DFT results

According to PBEsol ΔSCF on r²SCAN+rVV10 geometries, a Cl atom (in Cl2Si; bonded to Si, and to Si of the surface) of the adsorbed product of the step SiCl3* → SiCl2* + Cl* (earlier: Si2Cl6 dissociates at its bond to SiCl3; SiCl3 = trichlorosilyl) on bare β-Si3N4(0001) (coverage 0.67 per nm²) (remark: not checked against measurements; the surface is metastable, as it has a lower form; the product may have lower forms) has a core-level Cl 2p3/2 binding-energy shift (relative to Cl bonded to Si in gaseous Si2Cl6) of -0.60 eV.
At the r²SCAN ΔSCF on r²SCAN+rVV10 geometries level, a Cl atom (bonded to Si, and to Al of the surface) of intact adsorbed SiMe3Cl on bare a-Al2O3 (adsorbate coverage of 0.90 per nm²) (remark: not checked against measurements; one small patch, and a learned potential made the glass; at best metastable, as a reacted form is lower) shows a core-level Cl 2p3/2 binding-energy shift (relative to Cl bonded to Si in gaseous SiMe3Cl) of 1.05 eV, an initial-state part of the Cl 2p3/2 shift (relative to Cl bonded to Si in gaseous SiMe3Cl) of 2.06 eV and a final-state (screening) part of the Cl 2p3/2 shift (relative to Cl bonded to Si in gaseous SiMe3Cl) of -1.01 eV.
According to r²SCAN ΔSCF on r²SCAN+rVV10 geometries, a Cl atom (bonded to Mo, and to C of the surface) of intact adsorbed MoO2Cl2 on clean diamond(100)-(2×1) surface with symmetric dimers (adsorbate coverage of 0.99 per nm²) (remark: not checked against measurements; partly dissociated, with a bond stretched by over 18%) has a core-level Cl 2p3/2 binding-energy shift (relative to Cl bonded to Mo in gaseous MoO2Cl2) of -0.95 eV, an initial-state part of the Cl 2p3/2 shift (relative to Cl bonded to Mo in gaseous MoO2Cl2) of 0.56 eV and a final-state (screening) part of the Cl 2p3/2 shift (relative to Cl bonded to Mo in gaseous MoO2Cl2) of -1.51 eV.
According to HSE06 ΔSCF on r²SCAN+rVV10 geometries, a Cl atom (in Cl3HMoO; bonded to Mo, and to Hf of the surface; one of 2 alike) of the adsorbed product of the step O-MoCl4* + H2O → O-MoCl3(OH)* + HCl (earlier: MoCl5 binds at O-H and loses Cl as HCl) on hydroxylated monoclinic HfO2(-111), with 2.3 terminal OH and 2.3 bridging OH per nm² (coverage 0.76 per nm²) (remark: not checked against measurements; the product may have lower forms) has a core-level Cl 2p3/2 binding-energy shift (relative to Cl bonded to H in gaseous HCl) of -3.29 eV.
At the r²SCAN ΔSCF on r²SCAN+rVV10 geometries level, a Cl atom (in ClH2Si; bonded to Si, and to Cu of the surface) of reacted SiH2Cl2 (split into ClH2Si (on Cu and O) and Cl (on Cu)) on bare, unpassivated (111) Cu2O (adsorbate coverage of 0.81 per nm²) (remark: not checked against measurements; another termination may be more stable; the surface is metastable, as it has a lower form; includes a rearrangement of the slab; other products may be lower) shows a core-level Cl 2p3/2 binding-energy shift (relative to Cl bonded to Si in gaseous SiH2Cl2) of -1.11 eV, an initial-state part of the Cl 2p3/2 shift (relative to Cl bonded to Si in gaseous SiH2Cl2) of 1.06 eV and a final-state (screening) part of the Cl 2p3/2 shift (relative to Cl bonded to Si in gaseous SiH2Cl2) of -2.17 eV.
At the PBEsol ΔSCF on r²SCAN+rVV10 geometries level, a Cl atom (in CH3AlCl2; bonded to Al, and to Ti of the surface; one of 2 alike) of reacted AlMeCl2 (inserted into a surface bond) on TiSi2(001) (Strukturbericht C54, clean surface) (adsorbate coverage of 0.64 per nm²) (remark: not checked against measurements; the thin slab distorts; the surface is metastable, as it has a lower form; other products may be lower) shows a core-level Cl 2p3/2 binding-energy shift (relative to Cl bonded to Al in gaseous AlMeCl2, after adding the adsorbate-free surface's work function) of -2.85 eV.
At the r²SCAN ΔSCF on r²SCAN+rVV10 geometries level, a Cl atom (bonded to Al; accepting 2 H bonds from N) of intact adsorbed AlMe2Cl on AlN(10-10), with one NH2 on each top Al and one H on each top N (coverage 1.08 per nm²) (remark: not checked against measurements) shows a core-level Cl 2p3/2 binding-energy shift (relative to Cl bonded to Al in gaseous AlMe2Cl) of -2.37 eV, an initial-state part of the Cl 2p3/2 shift (relative to Cl bonded to Al in gaseous AlMe2Cl) of -1.04 eV and a final-state (screening) part of the Cl 2p3/2 shift (relative to Cl bonded to Al in gaseous AlMe2Cl) of -1.33 eV.
At the RPBE ΔSCF on r²SCAN+rVV10 geometries level, a Cl atom (bonded to Ta of the surface; one of 3 alike) of reacted SnCl4 (split into Cl2Sn (on Ta) and 2 × Cl (on Ta)) on bare cubic TaN(100), distorted (coverage 0.65 per nm²) (remark: not checked against measurements; the thin slab distorts; the surface is metastable, as it has a lower form; the slab is probably too thin, so it may be 0.4 eV off; other products may be lower) shows a core-level Cl 2p3/2 binding-energy shift (relative to Cl bonded to Sn in gaseous SnCl4, after adding the adsorbate-free surface's work function) of -4.41 eV.
According to r²SCAN ΔSCF on r²SCAN+rVV10 geometries, a Cl atom (bonded to Si; one of 2 alike) of intact adsorbed SiHCl3 on hydroxylated w-ZnO(0001) with a bridging OH coverage of 5.6 nm⁻² (adsorbate coverage of 0.92 per nm²) (remark: not checked against measurements; the slab has an unscreened polarization field; at best metastable, as a reacted form is lower; a bond of the surface opens) has a core-level Cl 2p3/2 binding-energy shift (relative to Cl bonded to Si in gaseous SiHCl3) of -4.00 eV, an initial-state part of the Cl 2p3/2 shift (relative to Cl bonded to Si in gaseous SiHCl3) of -2.26 eV and a final-state (screening) part of the Cl 2p3/2 shift (relative to Cl bonded to Si in gaseous SiHCl3) of -1.74 eV.
According to r²SCAN ΔSCF on r²SCAN+rVV10 geometries, a Cl atom (bonded to Hf; 4.6 Å above the adsorbate-free surface's top heavy atom) of intact adsorbed HfCl4 on α-quartz SiO2(10-10) bearing 7.6 vicinal Si-OH per nm² (adsorbate coverage of 0.76 per nm²) (remark: not checked against measurements) has a core-level Cl 2p3/2 binding-energy shift (relative to Cl bonded to Hf in gaseous HfCl4) of -1.60 eV, an initial-state part of the Cl 2p3/2 shift (relative to Cl bonded to Hf in gaseous HfCl4) of -0.90 eV and a final-state (screening) part of the Cl 2p3/2 shift (relative to Cl bonded to Hf in gaseous HfCl4) of -0.70 eV.
According to HSE06 ΔSCF on r²SCAN+rVV10 geometries, a Cl atom (in Cl3Si; bonded to Si; Cl-Si 2.03 Å; one of 2 alike) of the adsorbed product of the step Si2Cl6 → SiCl3* + SiCl3* (SiCl3 = trichlorosilyl) on bare, unpassivated (100) MgO (adsorbate coverage of 0.71 per nm²) (remark: not checked against measurements; the product may have lower forms) has a core-level Cl 2p3/2 binding-energy shift (relative to Cl bonded to Si in gaseous Si2Cl6) of -1.54 eV.
According to r²SCAN ΔSCF on r²SCAN+rVV10 geometries, a Cl atom (in AlCl2; bonded to Al; one of 2 alike) of reacted AlMeCl2 (split into AlCl2 (on Co) and CH3 (on Si)) on (111)-oriented CoSi2 with a bare surface ending in the atomic planes Si, Co, Si (adsorbate coverage of 0.91 per nm²) (remark: not checked against measurements; other products may be lower) has a core-level Cl 2p3/2 binding-energy shift (relative to Cl bonded to Al in gaseous AlMeCl2, after adding the adsorbate-free surface's work function) of -2.37 eV, an initial-state part of the Cl 2p3/2 shift (relative to Cl bonded to Al in gaseous AlMeCl2, after adding the adsorbate-free surface's work function) of -0.19 eV and a final-state (screening) part of the Cl 2p3/2 shift (relative to Cl bonded to Al in gaseous AlMeCl2, after adding the adsorbate-free surface's work function) of -2.18 eV.
At the r²SCAN ΔSCF on r²SCAN+rVV10 geometries level, a Cl atom (bonded to Al of the surface) of the adsorbed product of the step BCl3 → BCl2* + Cl* on bare Al(111) surface (adsorbate coverage of 0.91 per nm²) (remark: not checked against measurements; the product may have lower forms) shows a core-level Cl 2p3/2 binding-energy shift (relative to Cl bonded to B in gaseous BCl3, after adding the adsorbate-free surface's work function) of -4.75 eV, an initial-state part of the Cl 2p3/2 shift (relative to Cl bonded to B in gaseous BCl3, after adding the adsorbate-free surface's work function) of -1.92 eV and a final-state (screening) part of the Cl 2p3/2 shift (relative to Cl bonded to B in gaseous BCl3, after adding the adsorbate-free surface's work function) of -2.83 eV.
According to PBEsol ΔSCF on r²SCAN+rVV10 geometries, a Cl atom (in Cl3Hf; bonded to Hf) of the adsorbed product of the step HfCl4 → HfCl3* + Cl* on bare Ta(110) (coverage 0.81 per nm²) (remark: not checked against measurements; the product may have lower forms; a charge-transfer final state, so the main line may lie higher) has a core-level Cl 2p3/2 binding-energy shift (relative to Cl bonded to Hf in gaseous HfCl4, after adding the adsorbate-free surface's work function) of -2.38 eV.
According to PBEsol ΔSCF on r²SCAN+rVV10 geometries, a Cl atom (bonded to Mo, and to 2 Mo of the surface) of intact adsorbed MoOCl4 on Mo(110), with half a layer of O in threefold hollows (2×1) (coverage 0.89 per nm²) (remark: not checked against measurements; partly dissociated, with a bond stretched by over 18%; at best metastable, as a reacted form is lower) has a core-level Cl 2p3/2 binding-energy shift (relative to Cl bonded to Mo in gaseous MoOCl4, after adding the adsorbate-free surface's work function) of -1.77 eV.
At the r²SCAN ΔSCF on r²SCAN+rVV10 geometries level, a Cl atom (in CH3AlCl; bonded to Al, and to Ti of the surface) of the adsorbed product of the step AlMe2Cl → AlMeCl* + Me* on bare, unpassivated (100) TiN (adsorbate coverage of 0.86 per nm²) (remark: not checked against measurements; the program warned about the relaxation's electronic state; the product may have lower forms) shows a core-level Cl 2p3/2 binding-energy shift (relative to Cl bonded to Al in gaseous AlMe2Cl, after adding the adsorbate-free surface's work function) of -3.01 eV, an initial-state part of the Cl 2p3/2 shift (relative to Cl bonded to Al in gaseous AlMe2Cl, after adding the adsorbate-free surface's work function) of -0.53 eV and a final-state (screening) part of the Cl 2p3/2 shift (relative to Cl bonded to Al in gaseous AlMe2Cl, after adding the adsorbate-free surface's work function) of -2.48 eV.